First-principles data

1. intermetallic TaVPd2 (space group P4mm, #99): PET-OMat-S (machine-learned potential) mixing energy relative to TaPd and VPd in the P4/nmm structure 5.058 meV/atom